Calculated properties

formula & method & remark & result \\
\hline
single Mg atom adsorbed on Mo(211) & transition-state theory on PBEsol with r2SCAN+rVV10's prefactor & the same calculation in r2SCAN+rVV10 missed its lab check on barriers & site-to-site jump frequency per path along the second-easiest direction at 25 °C 2.8e-07 s⁻¹; site-to-site jump frequency per path along the second-easiest direction at 100 °C 0.0023 s⁻¹; site-to-site jump frequency per path along the second-easiest direction at 250 °C 67 s⁻¹; site-to-site jump frequency per path along the second-easiest direction at 400 °C 20000 s⁻¹ \\
a single Ta adatom on Cu(110) under 3% of biaxial tension & transition-state theory on RPBE with r2SCAN+rVV10's prefactor & not checked against measurements; the adatom is metastable, as it's lower once it enters or rearranges the surface & site-to-site jump frequency per path along the second-easiest direction at 25 °C 4.8e-17 s⁻¹; site-to-site jump frequency per path along the second-easiest direction at 100 °C 2.7e-11 s⁻¹; site-to-site jump frequency per path along the second-easiest direction at 250 °C 9.8e-05 s⁻¹; site-to-site jump frequency per path along the second-easiest direction at 400 °C 0.42 s⁻¹ \\
a single Ni adatom on bare wurtzite ZnO(10-10) & transition-state theory on PBEsol with r2SCAN+rVV10's prefactor & the same calculation in r2SCAN+rVV10 missed its lab check on barriers; the adatom is metastable, as it's lower once it enters or rearranges the surface; assumes that the spin changes freely along the path & site-to-site jump frequency per path along the second-easiest direction at 25 °C 3.4e-10 s⁻¹; site-to-site jump frequency per path along the second-easiest direction at 100 °C 9.9e-06 s⁻¹; site-to-site jump frequency per path along the second-easiest direction at 250 °C 1.2 s⁻¹; site-to-site jump frequency per path along the second-easiest direction at 400 °C 810 s⁻¹ \\
Zn/H/Ge(100)-(2×1) (single Zn adatom, one H per dimer atom) & transition-state theory on rev-vdW-DF2 with r2SCAN+rVV10's prefactor & the same calculation in r2SCAN+rVV10 missed its lab check on barriers; only a scale, as the barrier is under 3 kT & site-to-site jump frequency per path along the second-easiest direction at 250 °C 5.2e+11 s⁻¹; site-to-site jump frequency per path along the second-easiest direction at 400 °C 8.5e+11 s⁻¹ \\
O_1 on clean GaAs(110) & transition-state theory on HSE06//r2SCAN+rVV10 with r2SCAN+rVV10's prefactor & the same calculation in r2SCAN+rVV10 missed its lab check on barriers; the saddle lies beneath the surface & site-to-site jump frequency per path along the second-easiest direction at 25 °C 2.6e-27 s⁻¹; site-to-site jump frequency per path along the second-easiest direction at 100 °C 2.3e-19 s⁻¹; site-to-site jump frequency per path along the second-easiest direction at 250 °C 2.5e-10 s⁻¹; site-to-site jump frequency per path along the second-easiest direction at 400 °C 2.6e-05 s⁻¹ \\